| crystal | space group | case | method | remark | result |
|---|---|---|---|---|---|
| monoclinic TiNbVN3 | #5 | - | revTPSS | - | mean density of states in a window of roughly ±0.4 eV centred on EF 0.513 states/eV per atom; spin polarization near EF 12.72 %; largest on-site spin moment 1.002 μ_B |
| orthorhombic CoNiCuAl3 | #63 | at a pressure of 9 GPa | r2SCAN+rVV10 | - | mean density of states in a window of roughly ±0.4 eV centred on EF 0.443 states/eV per atom |
| Ge3C2S2 | P3 | +3% biaxial strain in the (0001) plane | AM05 | - | mean density of states in a window of roughly ±0.4 eV centred on EF 0.172 states/eV per atom |
| monoclinic WMo2N3 | #12 | applied [001]–[010] shear of +6.75% | LAK | - | mean density of states in a window of roughly ±0.4 eV centred on EF 0.443 states/eV per atom; E_strained − E_unstrained 30.62 meV atom⁻¹; shear stress 14.28 GPa |
| spinel-type Fe2AlO4 | - | (111)-plane biaxial strain: +1.5% | GGA-PBEsol | - | mean density of states in a window of roughly ±0.4 eV centred on EF 0.448 states/eV per atom; spin polarization near EF -69.51 %; largest on-site spin moment 3.836 μ_B; avg. in-plane stress (+ = tension) 4.515 GPa |
| monoclinic Ta4NbV3C4 | #6 | - | r2SCAN+rVV10 | - | mean density of states in a window of roughly ±0.4 eV centred on EF 0.390 states/eV per atom |
| monoclinic ordered Sn0.375Si0.625 | #8 | - | GGA-PBE | - | mean density of states in a window of roughly ±0.4 eV centred on EF 0.109 states/eV per atom |
| YCu4Al8 | I4/mmm | +1.5% biaxial strain in the (001) plane | r²SCAN | - | mean density of states in a window of roughly ±0.4 eV centred on EF 0.251 states/eV per atom |
| cubic ordered IrIn1.25Ga0.75 | #215 | - | r²SCAN | doubtful | mean density of states in a window of roughly ±0.4 eV centred on EF 0.445 states/eV per atom |
| orthorhombic MnCoNi2 | #47 | ε_[100] = -1.2%, uniaxial | GGA-PBEsol | - | mean density of states in a window of roughly ±0.4 eV centred on EF 1.286 states/eV per atom; largest on-site spin moment 2.802 μ_B; E_strained − E_unstrained 1.447 meV atom⁻¹; σ (uniaxial, tension positive) -3.575 GPa |
| trigonal ordered Sn0.5Si0.5Pb2 | #156 | at a pressure of 1.5 GPa | GGA-PBE | - | mean density of states in a window of roughly ±0.4 eV centred on EF 0.285 states/eV per atom |
| La7Ni3 | P63mc | +4.5% shear strain between [11-20] and [0001] | r²SCAN | - | mean density of states in a window of roughly ±0.4 eV centred on EF 1.025 states/eV per atom; E_strained − E_unstrained 1.748 meV atom⁻¹; shear stress 0.429 GPa |
| Hf5NbC6 | C2/m | - | GGA-PBE | - | mean density of states in a window of roughly ±0.4 eV centred on EF 0.188 states/eV per atom |
| cubic Mo4FeS8 | #216 | in the unit cell of V4FeS8 | WC | - | mean density of states in a window of roughly ±0.4 eV centred on EF 0.607 states/eV per atom; spin polarization near EF -12.11 %; largest on-site spin moment 3.096 μ_B |
| orthorhombic Nb2WMoS8 | #25 | - | optB88-vdW | doubtful | mean density of states in a window of roughly ±0.4 eV centred on EF 0.448 states/eV per atom |
| tetragonal Rb4FeSbCl12 | #123 | (001)-plane biaxial strain: -1% | DFT-LDA | - | mean density of states in a window of roughly ±0.4 eV centred on EF 0.274 states/eV per atom; spin polarization near EF 14.84 %; largest on-site spin moment 3.849 μ_B |